Calculated properties

LuCu2 [Imma], r2SCAN structure, axes a < b < c by HSE06 => product ρλ of resistivity and mean free path (constant mean free path, along a) 8.01 ×10⁻¹⁶ Ω m², product ρλ of resistivity and mean free path (constant mean free path, along b) 14.2 ×10⁻¹⁶ Ω m², product ρλ of resistivity and mean free path (constant mean free path, along c) 14.8 ×10⁻¹⁶ Ω m², product ρλ of resistivity and mean free path (constant mean free path, from the conductivity's mean over directions) 11.4 ×10⁻¹⁶ Ω m²